OFR2 gives the TiRhCoZn (110) surface in F-43m (4.2 Å thick film) (remark: doubtful: it includes the strain energy of another functional's geometry) a surface energy per unit area of 2.16 J m⁻².

SevenNet-l3i5 (machine-learned potential) predicts that the TiPt$_{2}$Zn$_{2}$ (110) surface in C2/m (9.8 Å thick film) has a surface energy per unit area of 1.70 J m⁻².